At the HSE06 level, orthorhombic Cd2SiGeN4 in P2221 (m/n superlattice, m = 2, n = 2) shows an average bond length from Ge to its 4 closest atoms of 1.853 Å.